* CuNi3V4O14 (space group P1): DFT (PBEsol) (remark: doubtful) ΔE_f -1.73 eV/atom
* BaMgS₂, (001)-oriented film, ~9 Å thick, indexed on the ordered crystal's axes: DFT-LDA E_vac − E_CBM 2.63 eV
* orthorhombic Pd₅CuGa₆ (space group Cmmm): DFT (r2SCAN) lattice constant a 4.333 Å, length of lattice vector b 13.07 Å, length of lattice vector c 6.098 Å, crystal density 9.755 g/cc, avg. NN distance r_NN 2.641 Å, shortest nearest-neighbor distance 2.630 Å
* In7AlP2Sb6 (space group Pm): hybrid DFT (HSE06) calculated HOMO-LUMO gap 0.057 eV
* tetragonal Ni₄Cu (space group I4/m), (110) face, film 3.9 angstroms in thickness: EAM (force field) specific surface energy 2.17 J/m^2
* trigonal ordered Cd₀.₂₅Zn₀.₇₅S₀.₇₅Se₀.₂₅ (space group P3m1), neutral Zn(Cd) (next to 1 S and 3 Se), relative to the pure elements, supercell of 48 atoms: r²SCAN+D4 ΔE_f -0.52 eV
* cubic ZrRu₃C (space group Pm3̄m), Na(Zr), 1/8 substitution: DFT (PBEsol) energy of substitution 3.79 eV
* PtNi2Cu5 (space group I4/mmm): EAM (force field) (remark: without LO-TO splitting) highest phonon wavenumber at q = 0 (without LO–TO splitting) 293 cm⁻¹